Calculated properties

rev-vdW-DF2 run on CH3NCH* + O* → CH3NC* + OH* on Ni(111) (remark: this method missed its lab check) finished: ΔE‡ from the separately adsorbed reactants = 1.36 eV
HSE06-D3(BJ) on r2SCAN+rVV10 geometries run on bilayer of GaSe-type Ga2SSe (S-Ga-Ga-Se from the bottom) midway between AbbA BccB and AbbA CaaC stacking, sites lettered from the bottom, anions in capitals (remark: not checked against measurements; sensitive to the layer spacing, which this method didn't relax) finished: E_rel (reference: AbbA BccB stacking) = 20.34 meV per unit cell
DD-PBE0 on HSE06 geometries run on zinc-blende Si0.5Ge0.5, Mn on the Si site, an ordered alloy, charge -2, spin 5/2, about Td symmetry, nucleus: Mn with 4 Ge at 2.46 Å, part of the defect and with the most spin finished: integrated spin magnetization in the atom's Voronoi volume = 4.404 electrons
rev-vdW-DF2 run on amorphous SiO2 surface model (OH coverage = 4.1 nm⁻²), band of the twist of CH2 bonded to C and N (mixed with the rock of CH3 bonded to C; the lower in wavenumber of 2 such; one mode per cell) at the reacting site before the step O-H* + (O)2Hf(NEtMe)2* → (O)3Hf(NEtMe)* + HNEtMe (earlier: Hf(NEtMe)4 binds at O-H and loses NEtMe as HNEtMe, then the grafted group loses NEtMe as HNEtMe to another O-H), 1.5 nm² cell (remark: not checked against measurements; one small patch, and a learned potential made the glass) finished: infrared intensity I_⊥ (per cell, field perpendicular to the surface plane) = 0.4 km/mol
one-shot HSE06 on r2SCAN+rVV10 orbitals and geometries run on freestanding (100)-oriented ZrO2 thin film 6 cation layers thick, cut from the ferroelectric orthorhombic Pca2_1 phase, polar axis c, with 1 HCl taken up on each face per 26 Å² cell (remark: not checked against measurements; the bare film is only metastable) finished: E_ads per HCl on the clean slab (negative if exothermic) = -1.350 eV
r2SCAN+rVV10 run on 4H-SiC(0001) surface with each topmost Si atom terminated by one OH group, band of the Si-O stretch of OH bonded to Si (mixed with the motion of the slab's own bonds; bend of OH bonded to Si; 7 modes per cell) at the reacting site after the step O-H* + MoO2Cl2 → O-MoO2Cl* + HCl, 1.0 nm² cell (remark: an idealized termination; the product may have lower forms) finished: average length of the bonds undergoing the stretching vibration = 1.649 Å, Cartesian harmonic force constant k coupling the two atoms along their bond = 24.2 eV/Å², contribution of the assigned motion to the band = 72 %
RPBE run on ZrAl3 (zirconium trialuminide) (space group I4/mmm), D023 structure, in shear on (010) along [100], other stresses relaxed (remark: the same calculation in r2SCAN missed its lab check) finished: theoretical shear strength at the first true-stress peak = 15.4 GPa
DD-PBE0 run on an O vacancy holding one H in amorphous In-Mg oxide (In:Mg = 5:1), mean over sites, Fermi level at the conduction band minimum, against ½O2 and ½H2 (remark: a learned potential made the glass; not checked against measurements; only 6 of 12 sites gave a value; some of its traps are shallow in r2SCAN, and may ionise in a larger cell) finished: ΔE_f (charge -1) = 4.48 eV
r2SCAN+rVV10 + harmonic transition-state theory on rescaled r2SCAN geometries and vibrations run on Al3Ni2 (space group P-3m1), diffusion of interstitial I, at rest I takes a site of Al and pushes that atom out, in the fastest direction, along [001], under 1 bar each of HI and H2, as if the solution stayed dilute and no compound formed (remark: not checked against measurements; the lowest interstitial has a host atom off its site, which may take a high barrier to reach; in the undisturbed crystal it would dissolve less, bind to vacancies much more strongly and perhaps move faster; one saddle of the network is mostly a move of host atoms, with an assumed prefactor; reaching this path from the most stable site may cost more) finished: base-10 logarithm of the permeability in atoms per meter per second at 100 °C = -60.8, base-10 logarithm of the permeability in atoms per meter per second at 400 °C = -26.3, base-10 logarithm of the permeability in atoms per meter per second at 800 °C = -10.1
RPBE//rev-vdW-DF2 run on adsorbed SiH3N(CH3)2 on the Ni-terminated δ-phase Ni2Si(100) slab (lattice parameters b < a < c) with a preadsorbed CH2CHCH2 coverage of 2.9 nm⁻², 1.05 nm² cell (remark: the same calculation in rev-vdW-DF2 missed its lab check on clean surfaces; the layer rearranges into a higher form than its reference, and a lower one may exist; it may split as it lands) finished: binding energy to the surface (negative if bound) = -0.10 eV
rev-vdW-DF2 run on scission of surface-bound CH3N(CH)CH2 into surface-bound CH3NCH2 and CH on Pt(111) (remark: not checked against measurements) finished: ΔE_rxn (species adsorbed separately) = -0.15 eV
HSE06 + one-dimensional multiphonon theory run on bixbyite In2O3 (space group Ia-3), As on O's site, net spin 0 μB at charge +5 and 1 μB at charge +4, in a metastable form at charge +5 (remark: it has rearranged away from the named sites; one charge is never the lowest (negative U); an unsure charge correction; one vibration describes it poorly; from an extrapolated curve; other routes probably dominate; such values missed their lab check badly, and real capture can be far faster) finished: electron trapping cross-section at 300 K, direct multiphonon mechanism, trap charge +5 before capture = 7.5e-20 cm², electron trapping cross-section at 150 K, direct multiphonon mechanism, trap charge +5 before capture = 1.8e-24 cm², electron trapping cross-section at 450 K, direct multiphonon mechanism, trap charge +5 before capture = 2.9e-18 cm², nonradiative electron capture coefficient at 300 K, direct multiphonon emission, for a center initially in charge state +5 = 1.9e-12 cm³/s, thermal activation energy of σ_n near 300 K, electron capture at q = +5 = 0.29 eV
rev-vdW-DF2 run on the reaction RhCl(CO)2* + O* → RhCl(CO)* + CO2* on Rh(211) precovered with 7.5 O per nm², 1.07 nm² cell (remark: the barrier may be too high, as the path starts above the reactants' lowest state; the layer rearranges into a higher form than its reference, and a lower one may exist; the barrier may be too low, as DFT didn't follow the whole path) finished: r(Rh···C) of the scissile bond in the transition structure = 1.96 Å, transition-state C–O distance for the bond being formed = 1.82 Å, ν_imag of the transition state (magnitude, slab frozen) = 364 cm-1, q_Bader(ads) at the TS = -0.76 e, zero-point energy correction to the forward activation energy = -0.04 eV
harmonic transition-state theory on r2SCAN+rVV10//rev-vdW-DF2 run on elementary step Al(C2H5)2(Cp)* -> Al(C2H5)(Cp)* + C2H5* on the Al/Ru-terminated RuAl(110) slab (remark: the same calculation in rev-vdW-DF2 missed its lab check on barriers; the slab's lower magnetic state isn't used) finished: log10 of the reactive sticking coefficient at 300 °C = 0.0
LDA on r2SCAN+rVV10 geometries run on substrate-free Hf0.5Zr0.5O2 film 6 cation layers thick, cut parallel to the (111) plane of the monoclinic P21/c crystal, Hf and Zr in alternate planes, bare, doped with 1 Ti for Hf per 49 Å² cell, dopants in the middle layers (remark: not checked against measurements) finished: solution energy E_sol referenced to rutile-phase TiO2 and monoclinic HfO2 = 0.266 eV per Ti, absolute change on doping in the vacuum-level difference between the two faces = 0.19 eV
r2SCAN with HSE06 band edges run on trigonal lithium niobate, Pb on the Nb site (remark: spin-orbit coupling matters here, and is left out; the host's gap is unsure; this method missed its lab check) finished: (-/3-) defect level above the top of the valence band = 3.57 eV, (-/3-) defect level below the bottom of the conduction band = 1.46 eV
detailed balance with unit sticking on r2SCAN+rVV10//rev-vdW-DF2 run on CH2CNCCH adsorbed on CoSi2(110) exposing both Co and Si atoms (remark: the same calculation in rev-vdW-DF2 missed its lab check on binding energies) finished: log₁₀ of the desorption rate coefficient in s⁻¹ at 200 °C = -28.1, log₁₀ of the desorption rate coefficient in s⁻¹ at 300 °C = -19.5, log₁₀ of the desorption rate coefficient in s⁻¹ at 400 °C = -13.6
r2SCAN on HSE06 geometries run on beta-silicon nitride, Tc on the Si site, charge -2, spin 1/2, about C1 symmetry, nucleus: Si with 4 N at 1.64 to 1.77 Å, 3.03 Å from the atom with the most spin (remark: the isotropic part lacks core polarization) finished: ²⁹Si isotropic hf coupling (A_xx + A_yy + A_zz)/3 = -16.5 MHz, ²⁹Si anisotropic HFCC A_aniso (A∥ = A_iso + 2A_aniso) = -1.19 MHz
HSE06-D3(BJ)//r2SCAN+rVV10 run on amorphous Si2N2O with surface concentrations [NH2] = 1.7 nm⁻², [OH] = 3.4 nm⁻² and [NH] = 3.4 nm⁻², etch step (*NH)2(*O)Si(OH) + H2O(g) → (*NH)(*O)Si(OH)2 + *NH2 (H2O breaking the Si-N back bond, with a neighbouring group of the surface as the proton's relay), at the Si that starts bonded to O at 1.62, O at 1.66, N at 1.70 and N at 1.73 Å, whose 1.73 Å bond breaks, 1.18 nm² cell (remark: its edge-sharing tetrahedra may be unusually reactive; one patch of a glass that a learned potential made; one site of one small amorphous model; the surface is metastable, as it has a lower form) finished: computed HOMO–LUMO gap of the thin slab with the reaction products adsorbed, including surface states = 5.23 eV
r2SCAN+rVV10 run on Si(100)-(2×1) with 0.5 ML NH2 and 0.5 ML H (one of each on every dimer, NH2 all on one side of the row), band of the symmetric N-H stretch of NH2 bonded to Si (2 modes per cell) at the reacting site before the step N-H* + Hf(NEtMe)4 → N-Hf(NEtMe)3* + HNEtMe, 1.2 nm² cell finished: average length of the bonds undergoing the stretching vibration = 1.014 Å, Cartesian harmonic force constant k coupling the two atoms along their bond = 41.3 eV/Å²
transition-state theory on HSE06-D3(BJ)//r2SCAN+rVV10 run on uncovered InP(110) surface, reaction H2O → OH* + H* (dissociative adsorption), 1.47 nm² cell (remark: r2SCAN+rVV10 missed its lab check on barriers) finished: log rate (base 10, s⁻¹ per free site) with the gas at 1 Torr as the initial state, at 200 °C = -4.8, log rate (base 10, s⁻¹ per free site) with the gas at 1 Torr as the initial state, at 300 °C = -3.5, log rate (base 10, s⁻¹ per free site) with the gas at 1 Torr as the initial state, at 400 °C = -2.6, log10 of the rate coefficient in s⁻¹ for crossing the barrier out of the adsorbed state at 100 °C = -7.7, log10 of the rate coefficient in s⁻¹ for crossing the barrier out of the adsorbed state at 200 °C = -3.4, log10 of the rate coefficient in s⁻¹ for crossing the barrier out of the adsorbed state at 300 °C = -0.6
harmonic transition-state theory on r2SCAN+rVV10//rev-vdW-DF2 run on surface reaction SiH3N(CH3)2(ads) → SiH2N(CH3)2(ads) + H(ads) on NiSi(111) (Ni/Si termination, Ni precoverage 7.8 nm⁻²), 1.16 nm² cell (remark: the same calculation in rev-vdW-DF2 missed its lab check on clean surfaces' barriers; an adsorbed state may be short-lived; it may split as it lands; may be too fast, as any rise to the separated fragments isn't counted) finished: base-10 logarithm of the forward reaction rate constant in s⁻¹ at 200 °C = 13.0, base-10 logarithm of the forward reaction rate constant in s⁻¹ at 300 °C = 13.1, base-10 logarithm of the forward reaction rate constant in s⁻¹ at 400 °C = 13.1
TASK run on near-interface N dangling bond back-bonded to two Si and one Ga for Si3N4 on polar Al0.25Ga0.75N faces, 1.4 Å into the amorphous Si3N4 from interface 1, the metal face, (0001), of Al0.25Ga0.75N against Si3N4 (remark: one site in one model; one charge is only metastable; the glass itself may hold the carrier; the carrier is trapped on other atoms nearby; the same calculation in HSE06 missed its lab check) finished: Fermi level position above the Al0.25Ga0.75N VBM where the stable charge state changes between +1 and 0 = 0.02 eV
a mean-field microkinetic model on rev-vdW-DF2 (worse than guessing on published processes) run on thermal atomic layer deposition of iridium from Ir(cod)Cp and N2H4 on the Ir(100) surface, doses: 10 Pa for 2 s then 100 Pa for 10 s, with 5 s purges, cod: 1,5-cyclooctadiene (remark: this model missed its lab check; the model has no sink for the precursor's carbon, so any that stays limits growth; no growth of Ir, with solid C favoured; that may be false, as this functional puts deposition too far uphill) finished: net Ir GPC at 100 °C = 0.00 atoms/nm², net Ir GPC at 200 °C = 0.00 atoms/nm², net Ir GPC at 300 °C = 0.027 atoms/nm²